We ran HSE06 ΔSCF on r2SCAN+rVV10 geometries on an In atom (in C5H8InO3; bonded to 3 O, and to 3 O of the surface) of the adsorbed product of the step O-In(acac)2* + H2O → O-In(OH)(acac)* + Hacac (earlier: In(acac)3 binds at O-H and loses acac as Hacac) on amorphous InGaZnO4 with 6.9 OH per nm² (coverage 0.86 per nm²) (remark: its lab check passed, but had no case like this; one small patch, and a learned potential made the glass; the surface is metastable, as it has a lower form; the product may have lower forms) and found that its XPS chemical shift of In 3d5/2 from the substrate component is 0.22 eV. When a surface In atom (bonded to 3 As, and to N of the adsorbate; 0.4 Å below the adsorbate-free surface's top heavy atom) beside intact adsorbed SiMe3(NMe2) on bare In0.5Ga0.5As(110) (coverage 0.69 per nm²) is calculated with r2SCAN ΔSCF on r2SCAN+rVV10 geometries (remark: its lab check passed, but had no case like this; the alloy is an ordered stand-in), the XPS chemical shift of In 3d5/2 from the substrate component is 0.13 eV, the initial-state contribution to the In 3d5/2 core-level shift relative to the substrate peak is -0.05 eV and the final-state contribution to the In 3d5/2 core-level shift relative to the substrate peak is 0.18 eV. We ran PBEsol ΔSCF on r2SCAN+rVV10 geometries on a surface In atom (bonded to 3 P, and to As of the adsorbate; 0.5 Å below the adsorbate-free surface's top heavy atom) beside intact adsorbed AsH3 on clean InP(110) (adsorbed at an areal density of 0.68/nm²) (remark: its lab check passed, but had no case like this) and found that its XPS chemical shift of In 3d5/2 from the substrate component is 0.15 eV.